Simulation summary

* CoF2 (space group P-3m1, No. 164): r2SCAN+rVV10 E_f -2.2 eV/atom [measured: CoF2 (P42/mnm): formation enthalpy = -692.9 kJ/mol (298 K)]
* Sc2Ni2SnTe (space group P-4m2, No. 115): DFT (PBE) E_f -0.8 eV/atom
* CaFe2S4 (space group P2_1/c, No. 14): DFT (r2SCAN) E_f -1.1 eV/atom
* MnPd4Cu3 (space group Im-3m, No. 229): DFT (r2SCAN) E_f -0.3 eV/atom
* NaSrP (space group P6_3/mmc, No. 194): hybrid DFT (HSE06) E_f -0.8 eV/atom
* NaHSe (space group P3_112, No. 151): DFT (r2SCAN) E_f -0.7 eV/atom [measured: NaHSe (II, R-3m): formation enthalpy = -27.8 kcal/mol]
* InGaSeS (space group P-3m1, No. 164): HSE06+D3 E_f -0.6 eV/atom
* Fe13Pt3 (space group Pm-3m, No. 221): DFT (r2SCAN) E_f -0.2 eV/atom
* Rb3Ru4P5 (space group Im-3m, No. 229): r2SCAN+rVV10 E_f -0.6 eV/atom
* FeNbI6 (space group C2): r2SCAN+U+rVV10 E_f -0.5 eV/atom
* Sc6Tl2B (space group P-3m1, No. 164): DFT (r2SCAN) E_f -0.4 eV/atom
* CePd3Al5 (space group Cmcm): DFT (r2SCAN) E_f -0.7 eV/atom